Computed values

formula; symmetry; system; method; remark; E − E(Cm) [meV per atom]
orthorhombic LaYO3; -; relaxed from Pna2_1; LDA; doubtful: it includes the strain energy of another functional's geometry; -25.29
CuAu-ordered GaAlN2; -; -; PBEsol; doubtful: it includes the strain energy of another functional's geometry; 7.54
wurtzite SiC; -; -; GFN1-xTB (tight binding); -; -643.0
Cd4SeTe3; R3m; -; r2SCAN; -; -0.60
InAlSb2; P-4m2; -; WC; -; -99.11
wurtzite SiGe; -; -; r2SCAN; doubtful: it includes the strain energy of another functional's geometry; 21.97
MgZnO2; R-3m; -; LDA (VWN); doubtful: it includes the strain energy of another functional's geometry; -13.77
SiSn; Fm-3m; -; PET-OMAD-S (machine-learned potential); -; 3.43
B1 GeC; -; -; LAK; doubtful: it includes the strain energy of another functional's geometry; 478.9
CuAu-ordered InGaSb2; P-4m2; -; optB86b-vdW; doubtful: it includes the strain energy of another functional's geometry; -77.09
Cd2SeTe; P-4m2; -; PBE; doubtful: it includes the strain energy of another functional's geometry; -3.34
Zn2SSe; P-4m2; -; TPSS; doubtful: it includes the strain energy of another functional's geometry; 2.66